Crystal, Case, Theory, Remark, Result
a Si dangling bond (backed by three O) near the interface of SiO2 on Si(001) (model 2), "2.6 Å into the amorphous SiO2 from interface 1, total charge 0, reaction: Si• + NH3 → Si-NH2 + H", DFT (r2SCAN), "one path at one site in one model; the bonds that change differ from those named; the released atom ends up bonded, not free; only one step of a longer route, starting from an intermediate; only H's modes are counted; not checked against measurements", zero-point correction to the forward barrier (with hydrogen) -0.234 eV; zero-point correction to the forward barrier (with deuterium) -0.165 eV; zero-point correction to the reverse barrier (with hydrogen) 0.023 eV; zero-point correction to the reverse barrier (with deuterium) 0.017 eV
SiO2 layer on Si0.5Ge0.5(001) strained to match silicon in-plane, "Si dangling bond (backed by two Si and one Ge, a model of the Pb1 centre) near the interface, 1.0 Å into the Si0.5Ge0.5 from interface 1, total charge 0, reaction: Si-H → H in one of that atom's back bonds", DFT (r2SCAN), "one path at one site in one model; the end is hardly a minimum; only H's modes are counted, with one too many at the saddle; the same calculation in HSE06 missed its lab check", zero-point correction to the forward barrier (with hydrogen) -0.014 eV; zero-point correction to the forward barrier (with deuterium) -0.010 eV; zero-point correction to the reverse barrier (with hydrogen) -0.007 eV; zero-point correction to the reverse barrier (with deuterium) -0.005 eV; zero-point correction to the reaction energy (with hydrogen) -0.007 eV; zero-point correction to the reaction energy (with deuterium) -0.005 eV
oxygen vacancy near the interface of (110)-oriented In0.5Ga0.5As with Al2O3, "1.1 Å into the amorphous Al2O3 from interface 1, the upper (110) face of In0.5Ga0.5As against Al2O3, total charge +1, reaction: H in the O vacancy → the vacancy + H on a nearby anion", DFT (r2SCAN), "one path at one site in one model; the reactants have a lower arrangement; only H's modes are counted, with one too many at the saddle; not checked against measurements", zero-point correction to the forward barrier (with hydrogen) -0.068 eV; zero-point correction to the forward barrier (with deuterium) -0.048 eV; zero-point correction to the reverse barrier (with hydrogen) -0.149 eV; zero-point correction to the reverse barrier (with deuterium) -0.106 eV; zero-point correction to the reaction energy (with hydrogen) 0.081 eV; zero-point correction to the reaction energy (with deuterium) 0.057 eV